Calculated properties

- glassy In2O3, O atom (bonded to 4 In; 3.77 Å from the defect) at interstitial H (charge -1; as H on metal; nearest metals In at 1.9 Å, In at 2.0 Å, In at 2.8 Å, In at 3.0 Å and In at 3.3 Å): HSE06 on r2SCAN geometries (remark: such values missed their lab check; a learned potential made the glass; usually not the lowest form at this charge) ¹⁷O quadrupolar coupling constant C_Q 2.10 MHz
- HfC (Fm-3m), interstitial Mn: r2SCAN (remark: not checked against measurements) solution energy of Mn relative to bulk Mn 6.47 eV
- gaseous SeCl(OtBu), name: (tert-butoxo)chloroselenium: r2SCAN-D4//ωB97X-D3(BJ) (remark: not checked against measurements) vertical ionization potential 8.40 eV, adiabatic electron affinity Eea 1.80 eV, first VDE of the corresponding monoanion 3.13 eV
- cubic boron nitride, substitutional Cr impurity at the B site (Cr(B)), net spin 2 μB at charge +1 and 3 μB at charge 0: HSE06 (1+/0) donor level above the valence band 2.78 eV, (1+/0) donor level below the conduction band 3.01 eV
- a-Al2O3 with a surface fluorine concentration of 7.2 at./nm², etch step *AlF + *O + HF(g) + H2O(g) → *AlF-F + *O-H + H2O(g) (HF splitting its H-F bond over AlF and O, with H2O as the proton's relay), at a site with one Al that starts bonded to F at 1.78, O at 1.80, O at 1.88, O at 1.88 and O at 1.88 Å, 1.11 nm² cell: r2SCAN+rVV10 (remark: one patch of a glass that a learned potential made; one site of one small amorphous model; the saddle covers only a later part of the step; the surface is metastable, as it has a lower form) Al-F distance at the transition state (a bond that the reaction forms) 1.66 Å, O-H distance at the TS (shorter of the two bonds formed) 0.96 Å, transition-state O-H distance, longer of the two bonds made 0.99 Å, scissile F–H bond length in the transition structure 2.43 Å, scissile O–H bond length in the transition structure 1.71 Å
- an extra Cl atom in amorphous W36Si14N50, mean over cells: r2SCAN (remark: not checked against measurements; a cell of the glass isn't fully settled; a site's energy may be too low, if the glass itself settled; a most stable site has a host atom moved to another place, and a lower one may have been missed; a learned potential made the glass) zero-point energy correction to E_sol at the most stable site, Cl2(g) reference 0.03 eV
- aqueous cleavage of the Ge-N bond of Ge(OH)3-NHGeH3 (a cluster model of germanium oxynitride) by H2O2 (keeping its O-O bond), 3 further explicit waters, etchant at 1 mol/L, an alternative to the lowest path found, associative path: ωB97M-V/C-PCM//B3LYP-D4 (remark: this method missed its lab check) effective activation Gibbs energy at 25 °C (maximum rise above the lowest preceding minimum, reactants included) 72.5 kJ/mol
- α-cristobalite SiO2(101) with 4.9 single silanols per nm², band of the O-H stretch of weakly hydrogen-bonded OH bonded to Si (the higher in wavenumber of 2 such; one mode per cell) at the reacting site before the step In-O-H* + HfCl4 → In-O-HfCl3* + HCl (earlier: InMe3 binds at O-H and loses Me as CH4, then H2O replaces the grafted group's Me with OH, releasing CH4 (twice)), 1.6 nm² cell: PBEsol (remark: such values missed their lab check in r2SCAN+rVV10) ν̃_harm 3603 cm⁻¹
- 2H-aluminium nitride, Zn–Mg defect pair (Zn(Al)–Mg(Al)), in its lowest form at each charge: HSE06 (remark: the spin is unsure; not checked against measurements) hydrostatic strain-induced shift in formation energy for charge state q = +1 at ΔV/V = -1.5%, with EF at the valence band maximum 191 meV, hydrostatic strain-induced shift in formation energy for charge state q = +1 at ΔV/V = +1.5%, with EF at the valence band maximum -192 meV, strain-induced shift in formation energy under -2% in-plane biaxial strain on (001), q = +1, EF = E_VBM 281 meV, strain-induced shift in formation energy under +2% in-plane biaxial strain on (001), q = +1, EF = E_VBM -382 meV, change in defect formation energy at -1% strain under uniaxial stress along [100] for charge state +1, most favorable orientation, Fermi level at the VBM 22 meV, change in defect formation energy at +1% strain under uniaxial stress along [100] for charge state +1, most favorable orientation, Fermi level at the VBM -85 meV
- pristine InP(110), band of the P-Si stretch of Si bonded to three C and P (one mode per cell) at the reacting site after the step SiMe3(NMe2) → SiMe3* + NMe2*, 1.5 nm² cell: PBEsol (remark: the product may have lower forms) ν̃_harm 419 cm⁻¹
- iridium monosilicide (IrSi) (#62), substitutional Mn impurity at the Ir site (Mn(Ir)): r2SCAN (remark: not checked against measurements) solution energy of Mn relative to bulk Mn and bulk Ir 0.40 eV
- clean GaP(110) slab, etch step HF(g) → F (on 1 Ga) + H (on 1 P) (HF splitting its H-F bond, starting over Ga and P), 1.25 nm² cell: transition-state theory on RPBE//r2SCAN+rVV10 (remark: not checked against measurements) base-10 logarithm of the forward rate per unoccupied site in s⁻¹, from the gas at 1 Torr, 600 °C 3.6, common logarithm of the elementary-step rate constant in s⁻¹ at 25 °C, referenced to the adsorbed state 11.2, common logarithm of the elementary-step rate constant in s⁻¹ at 250 °C, referenced to the adsorbed state 11.7
- m-hafnium(IV) oxide, W–Si defect pair (W(Hf)–Si(Hf)), charge -2, spin 1, about C1 symmetry, nucleus: O with 3 Hf at 2.07 to 2.12 Å, 3.84 Å from the atom with the most spin: HSE06 (remark: may be spin-contaminated) isotropic part of the ¹⁷O hyperfine tensor 23.0 MHz, anisotropic ¹⁷O hyperfine coupling constant b (A∥ = a + 2b) 2.48 MHz, eQV_zz/h at the ¹⁷O nucleus 0.94 MHz, EFG asymmetry parameter η 0.47, spin density integrated over the atom's Voronoi cell -0.052 electrons, site-projected net spin of s character (PAW sphere) -0.005 electrons
- SiO2 on Si0.5Ge0.5(001) coherently strained to Si, Si dangling bond (backed by two Si and one Ge, a centre of the Pb family) with added F near the interface, 0.9 Å into the Si0.5Ge0.5 from interface 1: HSE06 (remark: one site in one model; one charge is only metastable; a lower structure may be missing; the passivant doesn't stay bonded at the defect; the defect moves or rebonds away from this site; its rebonding leaves an atom further out short of a bond; its depth differs with its charge; this method missed its lab check) thermodynamic charge transition level ε(0/-2) referenced to the Si0.5Ge0.5 valence band maximum 1.64 eV, thermodynamic charge transition level ε(-1/-2) referenced to the Si0.5Ge0.5 valence band maximum 0.98 eV
- amorphous oxide with a metal composition of In:Ga:Zn = 1:3:6, Ga atom (bonded to 5 O; to 4 O without the defect; 2.57 Å from the defect) at interstitial H (charge -1; as a hydroxyl; nearest metals Zn at 2.3 Å, Zn at 2.5 Å, Ga at 2.6 Å, Ga at 2.6 Å and Zn at 2.7 Å): r2SCAN (remark: not checked against measurements; a learned potential made the glass; it may ionize in a larger cell; metals trap two of the electrons, and in HSE06 such forms are almost never as stable as charge +1; without the cell's charged background, about 0.2 eV higher per unit of positive charge; with the core hole its sign may differ) initial-state Ga 1s core-level binding energy shift relative to the Ga average in the defect-free film 0.20 eV, defect-induced initial-state shift in the Ga 1s binding energy of the same atom -0.12 eV
- In-substituted polar orthorhombic ZrO2 with In on 6.25% of cation sites and 1.56% of the O sites vacant to compensate it, clamped to the polar phase's (001) plane at +2% biaxial strain, in its own lowest orientation, one quasi-random Zr30In2O63 cell: PBEsol (remark: not checked against measurements) shortest axis of the pseudocubic unit cell 4.998 Å, intermediate pseudocubic lattice parameter 5.161 Å, largest of the three pseudocubic cell lengths 5.362 Å
- bilayer of GaSe-type Ga2SSe (Se-Ga-Ga-S from the bottom) on GaSe in AbbA CaaC stacking, sites lettered from the bottom, anions in capitals, strained to a common lattice: rev-vdW-DF2 (remark: not checked against measurements) change in electrostatic potential from the bottom vacuum to the top vacuum -241.0 mV, interlayer shear mode of rigid layers 13.5 cm⁻¹, layer-breathing mode (LBM) frequency for rigid layers 25.7 cm⁻¹
- dissociation of adsorbed CHOH into adsorbed CH and OH on the (101) surface of θ-CuAl2, Al/Cu-terminated: r2SCAN+rVV10//rev-vdW-DF2 (remark: not checked against measurements) reaction energy relative to isolated adsorbed species, without coadsorbate interactions -1.53 eV
- outer-sublayer S site substituted by Cl in suspended monolayer TiS3: dielectric-dependent range-separated hybrid r2SCAN (remark: depends on the cell's size; such values missed their lab check) (0/1-) acceptor level above the valence band 0.80 eV, (0/1-) acceptor level below the conduction band 0.70 eV, vacuum-referenced (0/-1) charge transition level -5.22 eV
- second transition state in the aqueous oxidation of the Si-H bond of Si(SiH3)3-H (a cluster model of silicon) by HO2⁻, 4 further explicit waters, etchant at 1 mol/L, multistep oxidation; at this point: H-O forms, Si-H breaks and O-O breaks: ωB97M-V/SMD//B3LYP-D4 (remark: probably too high, as this functional overestimates saddles with a long O-O bond) Si–H(leaving group) Wiberg bond index 0.59, IAO net charge q(Si) of the central atom 0.38 e, partial charge on the leaving hydrogen from intrinsic atomic orbital analysis -0.08 e
- Co(0001) (clean surface), adsorbed product of the step SiHMe3 → SiMe3* + H*, coverage 1.19 per nm²: r2SCAN on r2SCAN+rVV10 geometries (remark: the product may have lower forms) work function after adsorption 4.35 eV
- amorphous In-Zn oxide (In:Zn = 1:1), O atom (bonded to 1 In and 2 Zn; 1.66 Å from the defect) at interstitial H (charge -1; as a hydroxyl; nearest metals Zn at 2.3 Å, In at 2.5 Å, Zn at 2.5 Å, Zn at 2.7 Å and In at 3.0 Å): LAK on r2SCAN geometries (remark: such values missed their lab check; a learned potential made the glass; it may ionize in a larger cell; metals trap two of the electrons, and in HSE06 such forms are almost never as stable as charge +1; includes a lasting rearrangement of the glass; the sign means little, as η is near 1) ¹⁷O quadrupolar coupling constant C_Q -4.13 MHz
- hydroxylated β-Ga2O3(010), with 5.8 terminal OH and 5.8 bridging OH per nm², surface Ga atom (bonded to 4 O, and to 2 O of the adsorbate; 1.9 Å below the adsorbate-free surface's top heavy atom) beside the adsorbed product of the step OH* + HCOOH → O2CH* + H2O, coverage 0.73 per nm²: r2SCAN on r2SCAN+rVV10 geometries (remark: the product may have lower forms) net Bader charge of the gallium atom in the ground state 1.98 e, Q_Bader of Ga (final state, incl. core-hole charge) 2.38 e
- (111)-oriented TiN with one NH on every N site of the next growth layer, F atom (bonded to Ti of the surface) of adsorbed atomic F, coverage 1.08 per nm²: PBEsol ΔSCF on r2SCAN+rVV10 geometries (remark: not checked against measurements; an idealized termination; a bond of the surface opens; the hole is probably overscreened in this small cell) BE(F 1s) + Φ(adsorbate-free surface) − BE(F 1s, F bonded to H in HF gas) -6.20 eV
- otherwise bare β2(2×4)-reconstructed GaAs(001) surface, reaction SH* → S* + H* (decomposition of an adsorbed fragment; the group's H moves to a surface As atom that is three or more bonds from its site, and its S atom bonds to a surface Ga atom that is two bonds from its site) at a threefold atom at the trench's edge and the dimer atom that it bears (Ga-SH and As-H), 2.55 nm² cell: ωB97M-V//r2SCAN+rVV10 (remark: r2SCAN+rVV10 missed its lab check on barriers) energy barrier 1.23 eV, ΔE‡_rev 0.45 eV
- the reaction cyclo[CH2CH2CH2CH2CH2CH]* → cyclo[CH2CH2CH2CH2CHCH]* + H* on Si-terminated Mo5Si3(110): harmonic transition-state theory on rev-vdW-DF2 (remark: this method missed its lab check on barriers; the barrier may be too low, as DFT didn't follow the whole path) lg(k_fwd/s⁻¹) at 200 °C 2.6, lg(k_fwd/s⁻¹) at 300 °C 4.3, lg(k_fwd/s⁻¹) at 400 °C 5.6, log10 kb (s⁻¹ per site, unit coverages) at 300 °C 0.1
- silicon-doped α-Ga2O3 (R-3c), 3.12% Ga-site substitution, 1.3×10²¹ cm⁻³, periodic array of neutral dopants, at the undoped r2SCAN lattice: r2SCAN (remark: not checked against measurements) average linear lattice expansion if the cell were free to relax 0.044 %, lattice strain Δc/c₀ at zero stress 0.044 %, lattice strain ε⊥c for an unconstrained cell 0.043 %, fractional lattice constant change divided by dopant number density 0.34 Å3, theoretical band gap change due to dopant-induced lattice strain alone -0.015 eV
- Ga solute at the Σ5(310)[001] STGB in bcc Mo, substituting for Mo 1.2 Å from the boundary plane, one solute atom per 0.78 nm²: r2SCAN (remark: this method missed its lab check) segregation energy ΔE_seg from a bulk Mo substitutional site (negative if bound) -0.38 eV
- IrCl adsorbed on Al/Ir-terminated IrAl(110) precovered with 6.8 Al(CH3) per nm², 1.02 nm² cell: optB88-vdW//rev-vdW-DF2 (remark: the same calculation in rev-vdW-DF2 missed its lab check on clean surfaces) formation energy (reference species: Ir(s), HCl(g), H2(g)) -1.95 eV, adsorption energy difference from the bare surface (positive if weaker) -1.91 eV
- hafnium zirconate (HfZrO4) (#7), Ta–Al defect pair (Ta(Hf)–Al(Hf)), polar orthorhombic phase, Hf and Zr in alternate (001) planes, charge +1, spin 1/2, about C1 symmetry, nucleus: O with 2 Hf at 2.02 to 2.22 Å and 1 Zr at 2.15 Å, 2.68 Å from the atom with the most spin: DD-PBE0 on HSE06 geometries isotropic part of the ¹⁷O hyperfine tensor -10.7 MHz, anisotropic ¹⁷O hyperfine coupling constant b (A∥ = a + 2b) -10.0 MHz, eQV_zz/h at the ¹⁷O nucleus 1.74 MHz, spin density integrated over the atom's Voronoi cell 0.057 electrons
- amorphous oxide with a metal composition of In:Ga:Zn = 1:1:2, Zn atom (bonded to 4 O; 2.24 Å from the defect) at an O vacancy (charge +2; the missing O was bonded to 4 Zn; nearest metals Zn at 1.9 Å, Zn at 2.2 Å, Zn at 2.4 Å, Zn at 2.7 Å and Zn at 2.9 Å): r2SCAN (remark: not checked against measurements; a learned potential made the glass; without the cell's charged background, about 0.2 eV higher per unit of positive charge; with the core hole its sign may differ) initial-state Zn 1s core-level binding energy shift relative to the Zn average in the defect-free film 0.66 eV, defect-induced initial-state shift in the Zn 1s binding energy of the same atom 0.57 eV
- amorphous Ga-Zn-O with Ga:Zn = 1:2, O atom (neighbours Ga at 1.86 Å (which has 4 O), Ga at 1.91 Å (5 O), Zn at 1.94 Å (4 O)), defect-free, quenched sample 6: LAK ΔSCF on r2SCAN geometries (remark: not checked against measurements; a learned potential made the glass) O 1s BE shift vs. mean O BE of the defect-free film 0.09 eV